[TASK] Ag1 F4 Y1 (P4/mmm): strong-absorption onset (α = 10 μm⁻¹) = 8.122 eV, optical reflectance for 589 nm light = 3.682 %, index of refraction n for 589 nm light = 1.475, extinction coefficient k at 589 nm = 0.000, index of refraction n for 193 nm light = 1.603, extinction coefficient k at 193 nm = 0.025
[r²SCAN] Hf1 O4 Sn2 (P42/mbc): conduction-band effective mass = 0.47 m0
[HSE06] TiMoN (P31m): calculated energy band gap = 0.00 eV
[PBEsol] Al7 Ba2 Sn1 (P-4m2), on the lattice of Ba2Al7Ge: room-temperature resistivity = 18.2 μΩ-cm